DFT results

When GeSi3O8 (space group Cmmm, no. 65) ((010) biaxial strain, ε = -3%) is calculated with DFT (PBE), the longest distance from Ge to its first shell of neighbours is 1.937 Å and the strain normal to the (010) plane is 0.898 %.